First-principles data

Hartree-Fock predicts that a neutral missing cadmium atom (next to 2 Se and 2 Te) in Cd8SSe2Te5 (space group Pmm2, orthorhombic) (32-atom simulation cell) (remark: doubtful: the moment doesn't fit the electron count, so bands are partly filled on this k-mesh) has a total magnetic moment per cell of 1.5 μ_B and a maximum spin magnetic moment on a single atom of 0.667 μ_B.

r²SCAN gives a neutral I-on-Ge antisite in KGeO6I (space group P312) (54-atom cell) (remark: doubtful: the moment doesn't fit the electron count, so bands are partly filled on this k-mesh) a total magnetic moment per cell of 0.717 μ_B and a maximum spin magnetic moment on a single atom of 0.035 μ_B.

HSE gives aluminum-site cobalt in AlPt3 (space group I4/mcm, tetragonal) (1/8 substitution) (remark: doubtful) a total magnetic moment per cell of 3.903 μ_B.

GGA-PBEsol predicts that aluminum-site silicon in AlCrIn2O6 (space group R3, rhombohedral) (1/4 substitution) (remark: doubtful: the moment doesn't fit the electron count, so bands are partly filled on this k-mesh) has a total magnetic moment per cell of 12.48 μ_B and a maximum spin magnetic moment on a single atom of 2.588 μ_B.